Simulation summary

PBEsol gives Ga2NiSc (space group #63) a Debye temperature ΘD from the average sound velocity of 426.4 K. PET-MAD-S 1.6 (machine-learned potential) gives Pb4MgSe4S (space group I4) a Debye temperature ΘD from the average sound velocity of 197.4 K. PBEsol gives CuZn3S4 (space group #215) a Debye temperature ΘD from the average sound velocity of 303.6 K. PBEsol predicts that Ag3SeF2 (space group #71) has a Debye temperature ΘD from the average sound velocity of 120.7 K. PBEsol gives PdMoHf2 (space group #123) a Debye temperature ΘD from the average sound velocity of 282.5 K. HSE06 gives Rh4As4TeSe3 (space group #146) a Debye temperature ΘD from the average sound velocity of 425.0 K. MACE-MPA-0 (machine-learned potential) predicts that Zr2Hf2S5O (space group #8) has a Debye temperature ΘD from the average sound velocity of 324.9 K. PBEsol predicts that Li2SrAsH (space group Cmcm) has a Debye temperature ΘD from the average sound velocity of 377.9 K.